{"formula": "alpha-La2S3", "xc": "derived from a search for surface states (r2SCAN+rVV10)", "surface-to-bulk band gap ratio (semilocal DFT) [%]": 100}